When Mg₂SnSiN₄ (Ama2, #40) is calculated with MACE-MPA-0 (machine-learned potential), the K0 is 143 GPa. In the lab, unstrained NaNbO3 (orthorhombic, Pbcm) shows a density of 4.55 g/cm³. In the lab, unstrained NaNbO3 (phase II, tetragonal, P4/mbm) shows a = 5.564, c = 3.943 Å (873 K). When tetragonal sodium niobate (P4/mbm, #127) (biaxial ε∥ = +2%, (110) plane) is calculated with PBE, the cell parameter a is 5.586 Å, the unit-cell edge length c is 4.062 Å, the ρ is 4.296 g cm⁻³, the mean nearest-neighbour distance is 2.126 Å, the minimum distance from Na to its nearest neighbors is 2.612 Å and the maximum distance from Na to its first-shell neighbors is 3.086 Å. When GaAlSb₂ (P4̄m2, #115) is calculated with LDA, the Debye characteristic temperature from elastic data is 272.5 K. When Sb3O7F (Cmmm) is calculated with PBEsol, the density of states within about 0.4 eV of the Fermi energy is 0.095 states/eV per atom. We ran MACE-MPA-0 (machine-learned potential) on antiperovskite Ca₃NBi and found that its VRH shear modulus G is 39.40 GPa, its Hill-averaged Young's modulus is 94.18 GPa, its elastic constant C11 is 96.74 GPa, its elastic constant C12 is 28.86 GPa, its elastic constant C44 is 43.54 GPa and its Poisson's ratio (Voigt–Reuss–Hill average) is 0.195. When half-Heusler TiCoAs (F4̄3m, #216) is calculated with r²SCAN+rVV10, the average volume per atom is 14.3 Å³/atom. When Sn₅Ge₅Si₆ (Cm, #8) ((001) biaxial strain, ε∥ = +2.25%, ε⊥ = 0) is calculated with PET-OMat-S (machine-learned potential), the energy relative to the unstrained structure is 10.01 meV per atom and the ⟨σ∥⟩ (tension positive) is 2.603 GPa. When SiGeC₁₄ (Imm2, #44) ((100) biaxial strain, ε∥ = +1.5%, ε⊥ = 0) is calculated with GFN1-xTB (tight binding), the computed minimum vertical band gap is 2.506 eV. When Na₅LiF₆ (C2/m, #12) (-1.5% strain along [100], no Poisson relaxation) is calculated with PBEsol, the conduction-band effective mass is 0.58 mₑ. We ran PET-OMat-S (machine-learned potential) on HgMnTe₂ (R3m, #160) (remark: not the ground state; without LO-TO splitting) and found that its ω_max(Γ) is 174 cm⁻¹. We ran PBE on NdNi₆Ge₆ (Cmcm, #63) and found that its ΔHf is -0.37 eV atom⁻¹. We ran PBEsol on BaSrZr₂O₆ (P4/mmm, #123) (biaxial ε∥ = -2.4%, (110) plane) and found that its computed VBM–CBM gap is 3.06 eV. When HfAu₂ (I4/mmm, #139) (at a pressure of 4 GPa) is calculated with PBEsol, the lowest zone-center optical phonon frequency (negative if imaginary) is 105.7 cm⁻¹. We ran bond-order (force field) on ZnTe (F-43m) (+1.6% biaxial strain in the (001) plane) and found that its energy relative to the unstrained structure is 2.730 meV per atom and its ⟨σ∥⟩ (tension positive) is 0.958 GPa. We ran r²SCAN+rVV10 on ZrSi₃O₈ (Cmmm, #65) and found that its VRH shear modulus G is 163.7 GPa, its Hill-averaged Young's modulus is 410.6 GPa, its Poisson's ratio (Voigt–Reuss–Hill average) is 0.255, its aggregate compressional wave velocity VP is 10.30 km/s and its isotropic aggregate VS is 5.910 km/s. When zinc germanium nitride (R3m, #160) is calculated with PBEsol, the K0 is 166 GPa. We ran PBEsol on Na₂GaAlO₄ (Pc, #7) and found that its reciprocal of the direction-averaged inverse hole effective mass is 3.040 mₑ. When InGa3P4 (P-4m2) is calculated with PET-MAD-S 1.6 (machine-learned potential), the ΔHf is -0.47 eV atom⁻¹. We ran rVV10 on MoReS₄ (P3̄m1, #164) (remark: doubtful: it includes the strain energy of another functional's geometry) and found that its ΔHf is -0.62 eV atom⁻¹. We ran PBEsol on NbRuCoAl (P4mm) (-1% uniaxial strain along [001]) and found that its density of states within about 0.2 eV of the Fermi energy is 0.688 states/eV per atom, its mean Fermi speed is 2.976 10⁵ m/s, its energy relative to the unstrained structure is 1.226 meV per atom and its uniaxial normal stress (compression negative) is -2.938 GPa. We ran PBE+D3(BJ) on InVP₂I₂ (P6̄m2, #187) (biaxial ε∥ = -0.5%, (0001) plane) and found that its perpendicular strain ε⊥ along the (0001) normal is 0.103 %. When CuInSn₂P₄ (I4̄, #82) is calculated with PBE (remark: doubtful: the gap is so narrow that the bands may be inverted), the reciprocal of the direction-averaged inverse hole effective mass is 0.073 mₑ. When BaSrTiZrO₆ (F4̄3m, #216) (biaxial ε∥ = -2.4%, (001) plane) is calculated with PBEsol, the average volume per atom is 12.8 Å³/atom. We ran PBEsol on Ir₇Ni (C2/m, #12) and found that its density of states within about 0.2 eV of the Fermi energy is 1.090 states/eV per atom. When WMo₃O₁₂ (Pm, #6) is calculated with r²SCAN+rVV10, the conduction-band effective mass is 0.88 mₑ. When SnZrO3 (P4mm) is calculated with MACE-MPA-0 (machine-learned potential), the ΔHf is -2.54 eV atom⁻¹. We ran rigid-ion Morse (force field) on SiO2 (P6222) (+1% biaxial strain in the (10-10) plane) and found that its energy relative to the unstrained structure is 1.836 meV per atom and its ⟨σ∥⟩ (tension positive) is 2.113 GPa. We ran LDA on Cd₂HgF₆ (P3̄m1, #164) and found that its elastic constant C33 is 170.4 GPa, its elastic constant C44 is 42.26 GPa, its Poisson's ratio (Voigt–Reuss–Hill average) is 0.384, its aggregate compressional wave velocity VP is 4.770 km/s, its isotropic aggregate VS is 2.069 km/s and its Debye characteristic temperature from elastic data is 297.3 K. We ran SevenNet-0 (machine-learned potential) on ScLuO₃ (P3m1, #156) (remark: without LO-TO splitting) and found that its ω_max(Γ) is 550 cm⁻¹. We ran rev-vdW-DF2 on W3TiSe5Te3 (P3m1) and found that its average volume per atom is 22.6 Å³/atom. When hcp Cd (P63/mmc) is calculated with PBEsol, the density of states within about 0.2 eV of the Fermi energy is 0.220 states/eV per atom and the mean Fermi speed is 14.20 10⁵ m/s. We ran PBE on MgHfHg₆ (P6̄m2, #187) and found that its density of states within about 0.2 eV of the Fermi energy is 0.500 states/eV per atom.